Computed values

formula; case; theory; remark; initial-state O 1s core-level binding energy shift relative to the O average in the defect-free film [eV]; O 1s binding energy shift in the initial-state approximation, relative to the same atom without the defect [eV]
a-InGaO (In:Ga = 1:5); "O atom (bonded to 3 Ga; 2.73 Å from the defect) at an O vacancy (charge 0; the missing O was bonded to 3 Ga; nearest metals Ga at 1.5 Å, Ga at 1.6 Å, Ga at 2.1 Å, Ga at 3.3 Å and Ga at 3.4 Å)"; r2SCAN meta-GGA; "not checked against measurements; a learned potential made the glass; with the core hole its sign may differ"; 0.25; -0.30
amorphous Ga-Zn oxide (Ga:Zn = 1:2); "O atom (bonded to 1 Ga and 2 Zn; 2.76 Å from the defect) at an O vacancy (charge 0; the missing O was bonded to 1 Ga and 2 Zn; nearest metals Ga at 1.5 Å, Zn at 1.5 Å, Zn at 1.9 Å, Ga at 3.0 Å and Zn at 3.3 Å)"; r2SCAN meta-GGA; "not checked against measurements; a learned potential made the glass; with the core hole its sign may differ"; -0.65; 0.15
amorphous 1:4:1 indium-gallium-zinc oxide; "O atom (bonded to 1 In, 2 Ga and 1 Zn; 3.02 Å from the defect) at interstitial H (charge -1; as a hydroxyl; nearest metals Ga at 2.3 Å, Ga at 2.5 Å, Ga at 2.5 Å, Ga at 2.6 Å and Ga at 2.7 Å)"; r2SCAN meta-GGA; "not checked against measurements; a learned potential made the glass; it may ionize in a larger cell; metals trap two of the electrons, and in HSE06 such forms are almost never as stable as charge +1; without the cell's charged background, about 0.2 eV higher per unit of positive charge; with the core hole its sign may differ"; 0.46; -0.01
a-InZnO (In:Zn = 1:2); "O atom (bonded to 4 In; 2.38 Å from the defect) at interstitial H (charge -1; as a hydroxyl; nearest metals In at 2.5 Å, In at 2.6 Å, In at 2.8 Å, In at 2.9 Å and In at 3.3 Å)"; r2SCAN meta-GGA; "not checked against measurements; a learned potential made the glass; metals trap two of the electrons, and in HSE06 such forms are almost never as stable as charge +1; includes a lasting rearrangement of the glass; without the cell's charged background, about 0.2 eV higher per unit of positive charge; with the core hole its sign may differ"; 0.00; 0.09
amorphous In-Ga oxide (In:Ga = 2:1); "O atom (bonded to 2 In and 1 Ga; 3.70 Å from the defect) at interstitial H (charge +1; as a hydroxyl; nearest metals In at 2.5 Å, Ga at 2.6 Å, In at 2.6 Å, Ga at 2.8 Å and In at 2.8 Å)"; r2SCAN meta-GGA; "not checked against measurements; a learned potential made the glass; without the cell's charged background, about 0.2 eV higher per unit of positive charge; with the core hole its sign may differ"; 0.06; 0.32
amorphous In-Ga-Zn oxide (In:Ga:Zn = 3:1:1); "O atom (bonded to 3 In and 1 Ga; 3.91 Å from the defect) at interstitial H (charge -1; as H on metal; nearest metals In at 1.7 Å, Ga at 2.4 Å, Ga at 2.9 Å, In at 2.9 Å and In at 3.2 Å)"; r2SCAN meta-GGA; "not checked against measurements; a learned potential made the glass; usually not the lowest form at this charge; without the cell's charged background, about 0.2 eV higher per unit of positive charge; with the core hole its sign may differ"; 0.09; 0.03
amorphous 1:2:1 indium-gallium-zinc oxide; "O atom (bonded to 1 In and 2 Ga; 2.86 Å from the defect) at an O vacancy holding two H (charge 0; as two H on metals; the missing O was bonded to 2 Ga and 1 Zn; nearest metals Zn at 1.7 Å, Ga at 1.9 Å, Ga at 2.1 Å, Ga at 3.1 Å and Zn at 3.3 Å)"; r2SCAN meta-GGA; "not checked against measurements; a learned potential made the glass; with the core hole its sign may differ"; 0.26; 0.27
amorphous In-Ga-Zn oxide (In:Ga:Zn = 3:2:1); "O atom (bonded to 1 In and 2 Zn; 3.24 Å from the defect) at an O vacancy (charge +2; the missing O was bonded to 1 In, 1 Ga and 2 Zn; nearest metals Ga at 2.3 Å, Zn at 2.3 Å, Zn at 2.5 Å, In at 2.6 Å and Zn at 3.1 Å)"; r2SCAN meta-GGA; "not checked against measurements; a learned potential made the glass; without the cell's charged background, about 0.2 eV higher per unit of positive charge; with the core hole its sign may differ"; 0.04; 0.33